Calculated properties

Within r2SCAN, the fcc Rh(111)/Rh(111) interface with 3.6 × 10¹⁴ H atoms/cm² between the two sides (listed from the bottom up, close-packed rows parallel, the two leads aligned) (remark: this method missed its lab check; an idealized interface; it has moments that may be an artifact) is found to have a separation energy per unit area at the weakest plane of 3.99 J m⁻². Within r2SCAN, the fcc Cu(001)/Cu(001) interface with 15.6 × 10¹⁴ O atoms/cm² between the two sides (listed from the bottom up, close-packed rows parallel) (remark: this method missed its lab check; an idealized interface; the parted faces rebuild; it has moments that may be an artifact; a lower structure may exist) is found to have a separation energy per unit area at the weakest plane of 0.92 J m⁻². the Σ29 (423)[11-2] symmetric tilt grain boundary in CsCl-type RhAl was studied in PBEsol (remark: not checked against measurements), where its work of separation equals 3.28 J m⁻². Within RPBE, the Σ7 (321)[-111] symmetric tilt grain boundary in fcc Au (remark: not checked against measurements) is found to have a work of separation of 1.01 J m⁻². Within RPBE, (30-37)[1-210] STGB in hcp Ru (remark: not checked against measurements) is found to have a work of separation of 4.45 J m⁻². Σ3 (55-1)/(117)[1-10] asymmetric tilt grain boundary in fcc Ir was studied in RPBE (remark: not checked against measurements), where its work of separation equals 4.11 J m⁻². the Σ = 3 (55-1)/(117)[1-10] asymmetrical tilt boundary in CsCl-type NiAl was studied in r2SCAN (remark: not checked against measurements; a lower structure may exist), where its work of separation equals 3.71 J m⁻². Within r2SCAN, the FCC Ag symmetric tilt GB (Σ11, GB plane (113), rotation axis [1-10]) (remark: not checked against measurements) is found to have a work of separation of 1.94 J m⁻². Within PBEsol, the Σ5 (310) twin boundary in B20 CoSi (remark: not checked against measurements) is found to have a work of separation of 3.61 J m⁻². Within RPBE, the Σ97 (978)[11-2] symmetric tilt grain boundary in bcc W (remark: not checked against measurements) is found to have a work of separation of 4.39 J m⁻². the (312) twin boundary in θ-CuAl2 was studied in PBEsol (remark: not checked against measurements; the cut leaves faces that lie above the crystal's plain ones), where its work of separation equals 2.54 J m⁻². the Σ99 (7 7 10)[1-10] symmetric tilt grain boundary in bcc Ta was studied in PBEsol (remark: not checked against measurements; may depend on the cell's size), where its work of separation equals 4.70 J m⁻². the Σ59 (7-13)[11-2] symmetric tilt grain boundary in rock-salt HfN was studied in RPBE (remark: not checked against measurements), where its work of separation equals 1.86 J m⁻². the Σ13 (31-40) twin boundary in WC-type WC was studied in r2SCAN (remark: not checked against measurements), where its work of separation equals 4.86 J m⁻². Within RPBE, the (221)[1-10] symmetric tilt grain boundary in WSi2 with the C11b structure (remark: not checked against measurements) is found to have a work of separation of 2.87 J m⁻². the Σ11 (77-1)/(-5-57)[1-10] asymmetric tilt grain boundary in fcc Al was studied in PBEsol (remark: not checked against measurements), where its work of separation equals 1.72 J m⁻². the (552)[1-10] symmetric tilt grain boundary in β-Sn was studied in RPBE (remark: not checked against measurements; the work of separation may be too high; may depend on the cell's size; the boundary is a wide layer), where its work of separation equals 0.50 J m⁻². the Σ3 [1-10] asymmetric tilt CSL boundary joining the (55-1) and (117) planes in diamond-cubic carbon was studied in PBEsol (remark: not checked against measurements; may not be converged; the boundary was relaxed in a higher electronic state), where its work of separation equals 8.71 J m⁻². Within r2SCAN, the Σ99 (771)[1-10] symmetric tilt grain boundary in diamond-cubic Si (remark: not checked against measurements; a lower structure may exist; may depend on the cell's size) is found to have a work of separation of 2.99 J m⁻². Within r2SCAN, 12.3 F atoms per nm² between two MnP-type NiSi(010) crystals (listed from the bottom up, close-packed rows parallel) (remark: this method missed its lab check; an idealized interface) is found to have a separation energy per unit area at the weakest plane of 0.26 J m⁻². the Σ57 (227)[1-10] symmetric tilt grain boundary in CsCl-type RuAl was studied in PBEsol (remark: not checked against measurements), where its work of separation equals 3.98 J m⁻². Within RPBE, the C54 TiSi2(001)-on-C54 TiSi2(001) contact with 15.3 × 10¹⁴ atoms cm⁻² of interfacial oxygen (listed from the bottom up, close-packed rows parallel, with a the shortest axis and c the longest) (remark: the same calculation in r2SCAN missed its lab check; an idealized interface; the parted faces rebuild; a lower structure may exist) is found to have a separation energy per unit area at the weakest plane of 0.50 J m⁻². Within r2SCAN, the β-Ga2O3 (311) twin boundary (remark: not checked against measurements; a lower structure may exist; the cut leaves faces that lie above the crystal's plain ones) is found to have a work of separation of 1.92 J m⁻². Within PBEsol, the (22-41) twin in WC-type MoP (remark: not checked against measurements) is found to have a work of separation of 3.56 J m⁻². Within r2SCAN, the (30-35) twin boundary in WC-type TaN (remark: not checked against measurements; a lower structure may exist) is found to have a work of separation of 4.46 J m⁻². Within r2SCAN, the Nb (bcc) Sigma 19 (116)/[1-10] symmetric tilt boundary (remark: not checked against measurements) is found to have a work of separation of 3.98 J m⁻². Within HSE06, the Σ9 (221)[1-10] symmetric tilt grain boundary in rock-salt MgO (remark: not checked against measurements) is found to have a work of separation of 2.49 J m⁻². the Σ65 (11 3 0)[001] symmetric tilt grain boundary in bcc Mo was studied in PBEsol (remark: not checked against measurements), where its work of separation equals 4.90 J m⁻². the Σ59 (7-13)[11-2] symmetric tilt grain boundary in CsCl-type IrAl was studied in PBEsol (remark: not checked against measurements), where its work of separation equals 3.66 J m⁻². the fluorite CoSi2(111)/CoSi2(111) interface (Si termination on both sides) with 11.4 × 10¹⁴ F atoms/cm² (listed from the bottom up, close-packed rows parallel, the two leads aligned) was studied in r2SCAN (remark: this method missed its lab check; an idealized interface; a small or negative work is unsure; a lower structure may exist), where its separation energy per unit area at the weakest plane equals 0.06 J m⁻². Within RPBE, the (11-26)[1-100] symmetric tilt grain boundary in hcp Re (remark: not checked against measurements) is found to have a work of separation of 4.84 J m⁻². Within r2SCAN, the Σ13 (31-40)[0001] symmetric tilt grain boundary in hcp Zr (remark: not checked against measurements; r2SCAN puts another bulk phase lower; the work of separation may be too high; may not be converged; may depend on the cell's size; the boundary is a wide layer) is found to have a work of separation of 3.26 J m⁻².